Computed values

formula & symmetry & case & method & result & experimental value \\
\hline
β-gallium(II) sulfide & - & sheet, 3 layers & LDA & direction-averaged hole mass m$_{h}$ (harmonic mean) 4.761 m_0 & - \\
PdTe2 & Pa-3 & (111) surface, 7.6 Å film & PBE & work function Φ 4.81 eV & - \\
dipotassium molybdate & No. 227 & neutral Va$_\text{Mo}$ defect, 28-atom cell & r2SCAN & average outward displacement of the defect's nearest neighbors -0.478 Å; greatest distance moved by any host atom 0.478 Å & - \\
brookite titanium dioxide (010) surface & No. 61 & 4.6 Å film & PBEsol & electron affinity 4.70 eV & TiO2 (rutile, P42/mnm): electron affinity 4 eV \\